Computed values

With DFT-r2SCAN, we obtain for intermetallic Cu$_5$Au$_4$Al (space group P-1) a main component V$_{zz}$ of the EFG tensor at Al of 1.30 ×10²¹ V/m², an EFG asymmetry parameter η at the Al site of 0.61, an Al quadrupolar coupling constant C$_Q$ (absolute value) of 4.61 MHz and a highest pure quadrupole resonance frequency of aluminum of 1.30 MHz.
Calculations on intermetallic FePt$_2$ (space group I4/mmm) with DFT-r2SCAN yield a main component V$_{zz}$ of the EFG tensor at Fe of 2.08 ×10²¹ V/m² and an EFG asymmetry parameter η at the Fe site of 0.00.
With DFT-r2SCAN, we obtain for the nickel rhodium germanide Ni$_6$RhGe (space group C2/m) a main component V$_{zz}$ of the EFG tensor at Rh of 2.24 ×10²¹ V/m², an EFG asymmetry parameter η at the Rh site of 0.49, a main component V$_{zz}$ of the EFG tensor at Ge of 0.76 ×10²¹ V/m², an EFG asymmetry parameter η at the Ge site of 0.34, a Ge quadrupolar coupling constant C$_Q$ (absolute value) of 3.61 MHz and a highest pure quadrupole resonance frequency of germanium of 0.597 MHz.
With r2SCAN+rVV10, we obtain for the cesium lanthanum yttrium sulfide Cs$_3$LaY$_2$S$_6$ (space group C2/m) a main component V$_{zz}$ of the EFG tensor at La of 7.61 ×10²¹ V/m², an EFG asymmetry parameter η at the La site of 0.05, a La quadrupolar coupling constant C$_Q$ (absolute value) of 37.9 MHz, a highest pure quadrupole resonance frequency of lanthanum of 8.12 MHz, a main component V$_{zz}$ of the EFG tensor at Y of 2.24 ×10²¹ V/m² and an EFG asymmetry parameter η at the Y site of 0.04.
With DFT-r2SCAN, we obtain for LiVS2 (space group P-3m1) a main component V$_{zz}$ of the EFG tensor at Li of -0.03 ×10²¹ V/m², a main component V$_{zz}$ of the EFG tensor at V of -5.55 ×10²¹ V/m², an EFG asymmetry parameter η at the V site of 0.70, a V quadrupolar coupling constant C$_Q$ (absolute value) of 6.98 MHz, a highest pure quadrupole resonance frequency of vanadium of 1.42 MHz and a main component V$_{zz}$ of the EFG tensor at S of -1.67 ×10²¹ V/m².
Calculations on the barium calcium bismuth selenide Ba$_2$Ca$_2$Bi$_2$Se (space group I4/mmm) with r2SCAN+rVV10 yield a main component V$_{zz}$ of the EFG tensor at Se of 4.15 ×10²¹ V/m² and an EFG asymmetry parameter η at the Se site of 0.00.
Calculations on the actinium rhenium oxide Ac$_3$Re$_2$O$_{10}$ (space group C2/m) with DFT-r2SCAN yield a main component V$_{zz}$ of the EFG tensor at Re of 16.4 ×10²¹ V/m², an EFG asymmetry parameter η at the Re site of 0.02, a Re quadrupolar coupling constant C$_Q$ (absolute value) of 771 MHz and a highest pure quadrupole resonance frequency of rhenium of 231 MHz.
Calculations on Na$_2$AgPSe$_4$ (space group I-4) with r2SCAN+rVV10 yield a main component V$_{zz}$ of the EFG tensor at Ag of 12.9 ×10²¹ V/m², an EFG asymmetry parameter η at the Ag site of 0.00, a main component V$_{zz}$ of the EFG tensor at P of 0.44 ×10²¹ V/m², an EFG asymmetry parameter η at the P site of 0.00, a main component V$_{zz}$ of the EFG tensor at Se of 46.6 ×10²¹ V/m² and an EFG asymmetry parameter η at the Se site of 0.21.
With DFT-r2SCAN, we obtain for Pt5Sn (space group R32) a main component V$_{zz}$ of the EFG tensor at Sn of 8.20 ×10²¹ V/m² and an EFG asymmetry parameter η at the Sn site of 0.00.
Calculations on intermetallic Zr$_5$Sn (space group Cmmm) with DFT-r2SCAN yield a main component V$_{zz}$ of the EFG tensor at Sn of 2.23 ×10²¹ V/m² and an EFG asymmetry parameter η at the Sn site of 0.25.
Calculations on the nickel plutonium oxide Ni$_2$PuO$_6$ (space group Pnnm) with r2SCAN+U yield a main component V$_{zz}$ of the EFG tensor at Ni of -1.40 ×10²¹ V/m², an EFG asymmetry parameter η at the Ni site of 0.38, a Ni quadrupolar coupling constant C$_Q$ (absolute value) of 5.50 MHz and a highest pure quadrupole resonance frequency of nickel of 2.82 MHz.
With DFT-r2SCAN, we obtain for intermetallic Mg$_{16}$CuAl$_{12}$ (space group Cm) a main component V$_{zz}$ of the EFG tensor at Cu of -1.46 ×10²¹ V/m², an EFG asymmetry parameter η at the Cu site of 0.66, a Cu quadrupolar coupling constant C$_Q$ (absolute value) of 7.77 MHz and a highest pure quadrupole resonance frequency of copper of 4.16 MHz.
Calculations on CdZn3Se4 (space group Amm2) with r2SCAN+rVV10 yield a main component V$_{zz}$ of the EFG tensor at Cd of -1.57 ×10²¹ V/m² and an EFG asymmetry parameter η at the Cd site of 0.63.
With r2SCAN+U, we obtain for MnGeF$_4$ (space group Pmn2$_1$) a main component V$_{zz}$ of the EFG tensor at Mn of -4.85 ×10²¹ V/m², an EFG asymmetry parameter η at the Mn site of 0.69, a Mn quadrupolar coupling constant C$_Q$ (absolute value) of 38.7 MHz, a highest pure quadrupole resonance frequency of manganese of 10.8 MHz, a main component V$_{zz}$ of the EFG tensor at Ge of -16.3 ×10²¹ V/m² and an EFG asymmetry parameter η at the Ge site of 0.03.
With DFT-r2SCAN, we obtain for intermetallic Y$_2$Mg$_2$Co (space group C2/c) a main component V$_{zz}$ of the EFG tensor at Y of -4.04 ×10²¹ V/m², an EFG asymmetry parameter η at the Y site of 0.82, a main component V$_{zz}$ of the EFG tensor at Mg of 1.03 ×10²¹ V/m², an EFG asymmetry parameter η at the Mg site of 0.73, a Mg quadrupolar coupling constant C$_Q$ (absolute value) of 4.95 MHz and a highest pure quadrupole resonance frequency of magnesium of 1.37 MHz.
Calculations on the holmium copper germanide HoCuGe (space group P6$_3$/mmc) with DFT-r2SCAN yield a main component V$_{zz}$ of the EFG tensor at Cu of 6.87 ×10²¹ V/m², an EFG asymmetry parameter η at the Cu site of 0.00, a Cu quadrupolar coupling constant C$_Q$ (absolute value) of 36.5 MHz, a highest pure quadrupole resonance frequency of copper of 18.3 MHz, a main component V$_{zz}$ of the EFG tensor at Ge of 0.60 ×10²¹ V/m² and an EFG asymmetry parameter η at the Ge site of 0.00.